Compound & Symmetry & System & Method & Remark & Result \\
\hline
gaseous Ru(cyclo[CHCHCHCHN])(OSi(NH2)3) & - & - & ωB97X-D3(BJ) & - & electric dipole moment 1.98 D \\
amorphous In-Zn oxide (In:Zn = 1:3) & - & O atom (bonded to 2 In and 2 Zn; 2.94 Å from the defect) at interstitial H (charge +1; as a hydroxyl; nearest metals Zn at 2.2 Å, Zn at 2.3 Å, In at 2.7 Å, In at 2.8 Å and Zn at 2.9 Å) & r²SCAN & such values missed their lab check; a learned potential made the glass; the sign means little, as η is near 1 & ¹⁷O quadrupole coupling C_Q (eQV_zz/h) 1.66 MHz; quadrupolar asymmetry 0.95 \\
amorphous In-Ga-Zn oxide (In:Ga:Zn = 4:2:3) & - & O atom (bonded to 3 In and 1 Zn; 2.77 Å from the defect) at interstitial H (charge -1; as H on metal; nearest metals In at 1.9 Å, In at 1.9 Å, Zn at 3.5 Å, Zn at 3.5 Å and In at 3.6 Å) & HSE06 on r2SCAN geometries & such values missed their lab check; a learned potential made the glass; usually not the lowest form at this charge; includes a lasting rearrangement of the glass & ¹⁷O quadrupole coupling C_Q (eQV_zz/h) 4.38 MHz \\
C2H4/(2×1)-O/Mo(110) with half a monolayer of threefold-site O & - & molecular adsorbate, areal density 0.89 nm⁻² & rev-vdW-DF2 & a bond of the surface opens & shortest C(adsorbate)-Mo(surface) bond length 2.21 Å \\
F_i in an m-ZrO2(010) stack with TiN(001) electrodes on both sides & - & 1.9 Å from the outermost atomic plane of the electrode at interface 1, 9.2×10¹³ cm⁻² & PBEsol & one site in one model; the defect moves or rebonds away from this site; not checked against measurements & formation energy with the electron reservoir at the electrode Fermi level and F2 molecules as the atomic reservoir -4.67 eV \\
Al-doped polar orthorhombic ZrO2 (Pca2₁) with Al on 6.25% of cation sites and charge-compensating vacancies on 1.56% of O sites & - & single-domain (111) epitaxial film at +1% in-plane biaxial strain, single Zr30Al2O63 SQS, 1 ∥ long axis, 3 ∥ polarization defined relative to the fluorite phase & r²SCAN & not checked against measurements & elastic modulus C44 65 GPa; elastic modulus C55 39 GPa; elastic modulus C66 76 GPa \\
the gas-phase protolysis RhCl(PF3)2 + CH3OH → Rh(CH3O)(PF3)2 + HCl & - & - & r2SCAN-D4//ωB97X-D3(BJ) & the same calculation in ωB97M-V missed its lab check on transition metals' reaction enthalpies & ΔH of reaction at 298 K 51.9 kJ mol⁻¹ \\
monoclinic (P21/c) ZrO2 with Gd on 12.5% of the cation sites and F on 6.25% of the anion sites & - & stress-free, one quasi-random Zr28Gd4O60F4 cell & r2SCAN+rVV10 & - & ρ 6.062 g cm⁻³; effective polar phonon frequency 337 cm⁻¹ \\
vacuum-separated ZrO2 (211) slab containing 5 cation planes and constructed from the antipolar orthorhombic structure (space group Pbca) & - & indexed with a = 10.1 Å, b = 5.3 Å, c = 5.1 Å, clean slab biaxially strained by +3% & r2SCAN+rVV10 & not checked against measurements & average bond length d_avg in cation layer 1 from the surface (mean of both sides of the slab) 2.099 Å; average bond length d_avg in cation layer 2 from the surface (mean of both sides of the slab) 2.156 Å; average bond length d_avg in cation layer 3 from the surface (mean of both sides of the slab) 2.167 Å \\
the reaction Ta((CH3)3CN)(NH)* → Ta(NH)* + (CH3)3CN* on N-terminated ε-TaN(10-11) & - & - & rev-vdW-DF2 & this method puts whole depositions too far uphill & energy of reaction with all species adsorbed separately -0.08 eV \\
regular Si atom (as a self-trapping site) near the interface of monoclinic HfO2(001) on amorphous SiO2 & - & z = 0.6 Å into a-SiO2 (z = 0 at interface 1), bonding neighbors: 4 O & HSE06 & one site in one model; the carrier is trapped on other atoms nearby; this method missed its lab check & A_iso(177Hf) of the atom with the highest spin population, q = -1 -37.5 MHz \\
cubic copper (Cu) & Fm-3m, no. 225 & isolated 1.77 nm thick (110) slab, thickness 14 ML, temperature 300 K, current direction [1-10], resolved by atomic-sphere weights & r²SCAN & - & G_layer/G_total (ballistic, layer 1 from the top) 6.9 %; G_layer/G_total (ballistic, layer 2 from the top) 7.1 %; G_layer/G_total (ballistic, layer 3 from the top) 7.1 %; G_layer/G_total (ballistic, layer 4 from the top) 6.9 %; G_layer/G_total (ballistic, layer 5 from the top) 7.4 %; G_layer/G_total (ballistic, layer 6 from the top) 7.1 % \\
a free-standing (0001) film of 6 cation layers cut from wurtzite (P63mc) ZnO & - & 2×2 cell, with 2 × (Cl⁻ added on the positive face and H⁺ added on the negative face) per 36 Å² cell & one-shot HSE06 on r2SCAN+rVV10 orbitals and geometries & not checked against measurements; sensitive to the arrangement of H; the k-mesh can miss a band edge & EA (bulk band edge, positive polar face) 5.76 eV; electron affinity E_vac − EC (bulk EC, surface with negative bound polarization charge) 3.33 eV \\
slab model of the monoclinic Hf0.5Zr0.5O2 (-101) surface (P21/c, free-standing, 8 cation layers) & - & layered Hf/Zr ordering, 5 adsorbed H2O per face, 35 Å² surface cell & r2SCAN+rVV10 & not checked against measurements & avg. cation Bader charge, cation layer no. 1 from surface, avg. of both faces 2.68 e; avg. cation Bader charge, cation layer no. 2 from surface, avg. of both faces 2.66 e; avg. cation Bader charge, cation layer no. 3 from surface, avg. of both faces 2.66 e; avg. cation Bader charge, cation layer no. 4 from surface, avg. of both faces 2.66 e \\
the gas-phase reaction CH3CH(CH3)NCHCH3 → CH3CHCH3 + CH3CHN & - & - & r2SCAN-D4//PBE0-D3(BJ) & not checked against measurements & molar reaction enthalpy at 298 K 277.3 kJ mol⁻¹ \\
a-Al2O3 slab with 7.2 surface OH per nm² & - & Mo(CO)6 adsorbed on a full inhibitor layer of isopropanol (bound by iPrOH + OH* → C3H7O* + H2O; 3.6 per nm²), 1.11 nm² supercell & optB88-vdW//r2SCAN+rVV10 & not checked against measurements; one patch of a glass that a learned potential made; the slab has a lower form & energy change on adsorption of the intact molecule (negative if bound) -0.61 eV \\
non-crystalline In–Ga–Zn oxide with [In]:[Ga]:[Zn] = 1:3:2 & - & Ga atom (neighbours O at 1.83, 1.83 and 1.88 Å; H at 1.56 Å; nearest metal Zn at 2.88 Å; 1.56 Å from the defect) at an O vacancy holding one H (charge 0; as H on metal; the missing O was bonded to 2 Ga and 1 Zn; nearest metals Ga at 1.7 Å, Zn at 1.9 Å, Ga at 1.9 Å, Ga at 2.9 Å and Zn at 3.5 Å) & LAK on r2SCAN geometries & not checked against measurements; a learned potential made the glass; the isotropic part lacks core polarization; this form is never the stable one in HSE06 & isotropic hyperfine coupling a_iso of gallium-69 493 MHz; principal value of A(⁶⁹Ga) with the smallest magnitude 474 MHz; ⁶⁹Ga hyperfine tensor eigenvalue of second-largest magnitude 475 MHz; principal ⁶⁹Ga HFCC (largest in magnitude) 531 MHz \\
gas-phase reaction Ca(OEt)2 → Ca(OH)(OEt) + C2H4 & - & - & r2SCAN-D4//PBE0-D3(BJ) & not checked against measurements & enthalpy of activation at 298 K (one step) 254.7 kJ mol⁻¹ \\
Ti(CH3)2 adsorbed on Si-terminated C49-TiSi2(021) (axes a < c < b) & - & - & rev-vdW-DF2 & a bond is so stretched that an adsorbate may be little more than its pieces & adsorbate net charge from Bader charge analysis -0.20 e; work function shift on adsorption at 1 adsorbate per 1.36 nm² -0.78 eV; highest harmonic vibrational frequency of the adsorbate 3027 cm⁻¹ \\
gaseous CHCl & - & name: chloromethylene & B2GP-PLYP-D3(BJ)//ωB97X-D3(BJ) & a ground state's spin is unsure & relative electronic energy of the triplet (singlet = 0) 0.12 eV \\
B4-type AlN with 16.7% of its cation sites occupied by B, columnar dopant ordering along the c axis & - & Al40B8N48 periodic cell, no epitaxial constraint, relaxed lattice & PBEsol & not checked against measurements & a 3.029 Å; c lattice parameter 4.823 Å \\
amorphous Ga-Zn oxide (Ga:Zn = 2:1) & - & O atom (bonded to 2 Ga and 1 Zn; 3.81 Å from the defect) at interstitial H (charge +1; as a hydroxyl; nearest metals Ga at 2.2 Å, Ga at 2.3 Å, Ga at 2.6 Å, Ga at 2.8 Å and Ga at 3.4 Å) & HSE06 on r2SCAN geometries & such values missed their lab check; a learned potential made the glass & ¹⁷O quadrupole coupling C_Q (eQV_zz/h) 5.03 MHz \\
hexagonal gallium(III) nitride & - & Ga antisite on the N site (GaN), M_tot = 0 μ_B at q = +4, M_tot = 1 μ_B at q = +3 & DD-r2SCAN & one charge is never the lowest (negative U) & transition level ε(+4/+3) measured from the VBM 1.16 eV; transition level ε(+4/+3) measured down from the CBM 2.53 eV \\
bare amorphous InGaZnO4 & - & C atom (in C5H5Mg; bonded to H, 2 C and Mg; one of 3 alike) of reacted MgCp2 (split into C5H5Mg (on O and Zn) and C5H5 (on In)), coverage 0.86 per nm² & HSE06 ΔSCF on r2SCAN+rVV10 geometries & not checked against measurements; one small patch, and a learned potential made the glass; other products may be lower & C 1s core-level shift (CLS) referenced to the C atom with H, 2 C and Mg neighbors in an isolated MgCp2 molecule 0.17 eV \\
CuAu-type InGaAs2 & - & interstitial H neighboring interstitial H (H_{i}–H_{i}), In and Ga in alternate (001) planes (the real alloy is mostly random), charge 0, atom: Ga with 4 As at 2.46 to 2.48 Å, 5.1 Å from the defect & r²SCAN & - & QTAIM atomic charge of Ga in the ground state 0.68 e; Bader charge difference Δq of Ga (defective minus pristine crystal) 0.00 e \\
H3PO4-facilitated splitting of the Si–N linkage of Si(NHSiH3)(OH)2-NHSiH3 (a molecular model of silicon nitride) by water in aqueous media & - & 3 additional explicit water molecules, 1 M etchant, associative mechanism & LC-ωPBE-D3(BJ)/SMD//B3LYP-D4 & this method missed its lab check; in ωB97M-V/SMD it lies below a neighboring minimum, so is no barrier from that side & G(TS2) − G(separated reactants) for H transfer at 25 °C 24.4 kJ mol⁻¹ \\
HN(CH3)2/Ru(0001) & - & - & optB88-vdW//rev-vdW-DF2 & the same calculation in rev-vdW-DF2 missed its lab check on binding energies & harmonic free energy of adsorption at 10 Pa and 200 °C -0.14 eV; harmonic free energy of adsorption at 10 Pa and 300 °C 0.11 eV; harmonic free energy of adsorption at 10 Pa and 400 °C 0.36 eV \\
CaF2-type cobalt disilicide & - & As atom occupying a Si lattice site (AsSi) & r²SCAN & not checked against measurements & elastic dipole P, with Pij = P δij (positive for expansion of the host) 3.5 eV \\
one Hf atom on free-standing pristine hexagonal bilayer SiO2 & - & - & RPBE on r2SCAN+rVV10 geometries & the same calculation in r2SCAN+rVV10 missed its lab check & relative energy of the permeation transition state (reference: isolated atom) 0.74 eV \\
AlN(0001) with 75% of the surface Al atoms bearing NH2 and 25% bearing NH3 & - & reaction Ru(cymene)(chd) → Ru(cymene)* + chd (Ru(cymene)(chd) = (1,3-cyclohexadiene)(p-cymene)ruthenium), 1.00 nm² supercell & optB88-vdW//r2SCAN+rVV10 & not checked against measurements; crowded by its periodic images; the polar slab has an unscreened field & reaction energy between isolated reactants and isolated products 1.67 eV \\
Al(C2H5)I* → Al(C2H5)* + I* step on the Al-terminated γ-TiAl(110) slab & - & - & harmonic transition-state theory on r2SCAN+rVV10//rev-vdW-DF2 & the same calculation in rev-vdW-DF2 missed its lab check on barriers; the slab's lower magnetic state isn't used & log10(kf/s⁻¹) at 200 °C 11.8; log10(kf/s⁻¹) at 300 °C 11.9; log10(kf/s⁻¹) at 400 °C 12.0; log₁₀(k_−1/s⁻¹), reverse step, per site with θ = 1 for each reacting adsorbate, T = 300 °C 11.9 \\
Ba-doped polar orthorhombic Hf0.5Zr0.5O2 (Pca2₁) with Ba on 3.12% of cation sites and charge-compensating vacancies on 1.56% of O sites & - & (001) film, biaxial strain ε = -3%, one quasi-random cation arrangement in a Zr16Hf15BaO63 cell & r2SCAN+rVV10 & - & average Bader charge of Ba 1.52 e; average Bader charge of Hf 2.72 e; average Bader charge of Zr 2.68 e; average Bader charge of O -1.35 e \\